Formula & Symmetry & System & Method & Remark & Result \\
\hline
Ta3VC2Si2 & Pm & - & DFT-r2SCAN & - & V/N 13 Å³ per atom \\
Mo3 Nb2 Ti1 & Cmm2 & (100) biaxial strain, ε = +2.4% & DFT-HSE06 & - & theoretical bandgap energy 0.0 eV \\
Ag1 Al2 Ba1 Ge1 & I4mm & - & vdW-DF-C09 & doubtful: it includes the strain energy of another functional's geometry & formation energy per atom -0.4 eV/atom \\
Al3 As2 Sb1 & I$\bar{4}$m2 & - & DFT-PBEsol & - & V/N 25 Å³ per atom \\
Cu1 O3 Sr2 & Immm & (001) biaxial strain, ε = +1.2% & DFT-HSE06 & - & density of states N(E) averaged over approximately E$_{F}$ ± 0.2 eV 0.087 states/eV per atom; ΔE vs. the undeformed cell 2.229 meV atom⁻¹; mean biaxial stress (tension positive) 2.002 GPa \\
Pd8 Te1 & I4/mmm & -1% uniaxial strain parallel to [001] & DFT-r2SCAN & - & lattice parameter a 8.355 angstrom; lattice constant c 4.011 angstrom; theoretical density 11.61 g cm⁻³; ⟨d$_{NN}$⟩ 2.770 angstrom; minimum first-shell distance around Pd 2.763 angstrom; d$_{max}$ from Pd to its first coordination shell 2.826 angstrom \\
Nb2Ru & P4/mmm & - & optB86b-vdW & - & density of states N(E) averaged over approximately E$_{F}$ ± 0.2 eV 0.911 states/eV per atom \\
Cl1 Cs2 Hg1 & Cmcm & - & DFT-HSE06 & - & formation energy per atom -1.1 eV/atom \\